Calculated properties

We ran ωB97X-D3(BJ) on gaseous Ru(CO)3(PF3)⁺ (doublet, cation of: tricarbonyl(trifluorophosphine)ruthenium) and found that its Hirshfeld spin population on the trifluorophosphine ligand is 0.01.